DFT results

delafossite LaCuO2 [R-3m], P substituting for Cu, 1 in 8 | HSE06 hybrid DFT | average distance from the dopant site to its 2 nearest neighbors 1.618 angstrom | atomic volume change ΔΩ/Ω0 -2.111 %
Ba2YAuO6 [Fm-3m, cubic], Se_O, 1 in 24 | r2SCAN meta-GGA | average distance from the dopant site to its 2 nearest neighbors 2.426 angstrom | atomic volume change ΔΩ/Ω0 3.994 %
wurtzite-derived ZnSiN2, Br_N (site 1 of 2), 6.25% Br | HSE06 hybrid DFT (remark: doubtful: the cells may differ in a second way, such as a distortion that only some of them made, so their differences needn't come from the stated change) | average distance from the dopant site to its 2 nearest neighbors 2.319 angstrom
Ba2ScIrO6 [Fm-3m, cubic], Br_O, 1 in 18 | r2SCAN meta-GGA | average distance from the dopant site to its 2 nearest neighbors 2.400 angstrom | atomic volume change ΔΩ/Ω0 5.870 %
SiO2 [C2/c, monoclinic], Br_O (site 1 of 3), 8.33% Br | HSE06 hybrid DFT | average distance from the dopant site to its 2 nearest neighbors 2.559 angstrom | atomic volume change ΔΩ/Ω0 11.85 %
Ba2ScAsO6 [Fm-3m, cubic], S_O, 1 in 24 | r2SCAN meta-GGA | average distance from the dopant site to its 2 nearest neighbors 2.262 angstrom | atomic volume change ΔΩ/Ω0 3.547 %
Li2B4O7 [I41cd, tetragonal], As_O (site 3 of 4), 1 in 28 | HSE06 hybrid DFT | average distance from the dopant site to its 2 nearest neighbors 2.059 angstrom | atomic volume change ΔΩ/Ω0 6.188 %
SnF3 [C2/c, monoclinic], Cl_F (site 1 of 3), 1 in 36 | GGA-PBEsol | average distance from the dopant site to its 2 nearest neighbors 2.699 angstrom | atomic volume change ΔΩ/Ω0 12.18 %
ordered RbSbS0.5Se1.5 [P1, triclinic], Br_Se (site 2 of 3), 1 in 12 | HSE06 hybrid DFT (remark: doubtful: a label or description may not fit the structure that was computed) | average distance from the dopant site to its 2 nearest neighbors 3.344 angstrom
VMoO5 [P4/n, tetragonal], Br_O (2-fold site), 1 in 20 | GGA-PBEsol | average distance from the dopant site to its 2 nearest neighbors 2.539 angstrom | atomic volume change ΔΩ/Ω0 9.816 %
SrFeGa4 [Pmma, orthorhombic], Ge_Ga (4-fold site), 1 in 16 | r2SCAN meta-GGA (remark: doubtful: a label or description may not fit the structure that was computed) | average distance from the dopant site to its 2 nearest neighbors 2.260 angstrom
LaInF6 [Fm-3m, cubic], Cl_F, 1 in 24 | r2SCAN meta-GGA | average distance from the dopant site to its 2 nearest neighbors 2.672 angstrom
NiIn6 [P4/mmm], Al substituting for In (site 3 of 3), 1 in 24 | r2SCAN meta-GGA | average distance from the dopant site to its 2 nearest neighbors 2.443 angstrom
Sn6SiO8 [F-43m, cubic], Se_Sn, 8.33% Se | HSE06 hybrid DFT (remark: doubtful: the cell's symmetry or starting geometry may have kept it from a lower structure) | average distance from the dopant site to its 2 nearest neighbors 1.797 angstrom | atomic volume change ΔΩ/Ω0 -1.071 %
3R-YCuO2, Nb_Cu, 14.3% Nb | r2SCAN meta-GGA (remark: doubtful: the cells may differ in a second way, such as a distortion that only some of them made, so their differences needn't come from the stated change) | average distance from the dopant site to its 2 nearest neighbors 1.936 angstrom | atomic volume change ΔΩ/Ω0 -0.385 %
VNCl4 [P-1], Si substituting for N, 1 in 6 | r2SCAN+D3(BJ) (remark: doubtful: a label or description may not fit the structure that was computed) | average distance from the dopant site to its 2 nearest neighbors 2.063 angstrom